Compound & Symmetry & System & Functional & Remark & Result \\
\hline
W2TiMoTe8 & P-6m2 & +1.5% uniaxial strain along [11-20] & r2SCAN+rVV10 & - & unit cell dimension c 28.16 angstrom; D$_{calc}$ 8.028 g/cm³; average nearest-neighbour interatomic distance 2.733 angstrom; d$_{min}$(Te–first shell) 2.725 angstrom; maximum distance from Te to its first-shell neighbors 2.755 angstrom; average strain perpendicular to the loading direction -0.353 % \\
Mg$_{2}$YAg$_{3}$ & P4/mmm & - & HSE12s & without LO-TO splitting & maximum zone-center phonon frequency (no LO-TO splitting) 211 cm⁻¹ \\
BaSrPt2Ga2Sn4 & Amm2 & - & rSCAN & doubtful: it includes the strain energy of another functional's geometry & formation energy -0.70 eV atom⁻¹ \\
BaMg2ZnGa & I4mm & - & PET-MAD-S 1.6 (machine-learned potential) & without LO-TO splitting & maximum zone-center phonon frequency (no LO-TO splitting) 217 cm⁻¹ \\
InGaSSe$_{2}$ & Cc & - & HISS & - & calculated E$_{g}$^dir 2.527 eV \\
BiRhBr$_{6}$ & C2 & - & PET-MAD-S 1.6+D3(BJ) (machine-learned potential) & - & formation energy -0.89 eV atom⁻¹ \\
LiSb$_{3}$O$_{4}$Cl$_{2}$ & Amm2 & +1% biaxial strain in the (100) plane & AM05 & - & elastic strain energy 0.970 meV per atom; mean in-plane stress (negative in compression) 1.136 GPa \\
BeMn3O6 & R3 & - & r2SCAN & without LO-TO splitting & maximum zone-center phonon frequency (no LO-TO splitting) 860 cm⁻¹ \\
NbNi2Si3 & P-4m2 & - & HSE06 & - & lowest q = 0 optical phonon frequency ν$_{opt}$ (minus sign if imaginary) 136.7 cm⁻¹ \\
TiPd3Au2 & Cmmm & - & PBEsol & - & lowest q = 0 optical phonon frequency ν$_{opt}$ (minus sign if imaginary) 88.76 cm⁻¹ \\
BaTiN₂ & I4̄2d, tetragonal & - & HSE06 & - & cell volume per atom 16.9 A^3/atom \\
ordered ZnS$_{0.4}$Se$_{0.6}$ & R-3m & - & r2SCAN & without LO-TO splitting & maximum zone-center phonon frequency (no LO-TO splitting) 280 cm⁻¹ \\
ordered In$_{0.6}$Al$_{0.4}$Sb & R3m & - & PBEsol & doubtful: two programs disagree under PBEsol & lattice thermal conductivity parallel to c (300 K) 6.299 W/(m K) \\
Re2CoGa & F-43m & on the lattice of Mn2CoGa & PBEsol+SOC & - & electronic density of states near the Fermi level (within about 0.2 eV) 0.495 states/eV per atom; highest spin moment of any atom 1.207 μ_B; maximum absolute m$_{orb}$ over all atomic sites 0.065 μ_B \\
wolfram & - & +1% uniaxial strain along [111] & optB86b-vdW & - & in-plane ρ$_{0}$ × λ (⊥ c) 8.132 10⁻¹⁶ Ω m²; product of resistivity and electron mean free path along the c direction 8.149 10⁻¹⁶ Ω m²; elastic strain energy 1.566 meV per atom; uniaxial normal stress (compression negative) 3.351 GPa \\
ordered MgS$_{0.2}$Se$_{0.8}$ & Immm & - & HSE06 & - & calculated band gap 2.69 eV \\
Rb$_{2}$SeCl$_{4}$IBr & I4mm & +2.4% biaxial strain in the (110) plane, other dimensions held & r2SCAN+D3(BJ)-ATM & - & average electronic part of the relative permittivity 3.603; polarization-averaged long-wavelength refractive index 1.898 \\
Cr3N & P6322 & - & GAM & - & calculated band gap 0.00 eV \\
Ta2NbV3Mn6 & Cmmm & - & PET-OMat-S (machine-learned potential) & without LO-TO splitting & maximum zone-center phonon frequency (no LO-TO splitting) 334 cm⁻¹ \\
Ga$_{2}$AlPSb$_{2}$ & P3m1 & +2% biaxial strain in the (10-10) plane & HSE06 & - & elastic strain energy 8.251 meV per atom; mean in-plane stress (negative in compression) 2.461 GPa \\
Ba$_{2}$GaVO$_{6}$ & Fm-3m & - & r2SCAN & - & electron effective mass 1.75 m_0 \\
YHfGe & P4/nmm & - & r2SCAN+SOC & - & formation energy -0.76 eV atom⁻¹ \\
CoNiCuSn$_{2}$ & P3m1 & - & PBEsol & without LO-TO splitting & maximum zone-center phonon frequency (no LO-TO splitting) 272 cm⁻¹ \\
CaPd$_{2}$Al & Pmmn & - & r2SCAN & - & electron-phonon coupling parameter 0.215; electron mean free path at room temperature 16.39 nm \\